{"compound": "CaPdAl", "space_group": "Pnma", "method": "r²SCAN", "heat of formation [eV atom⁻¹]": -0.75}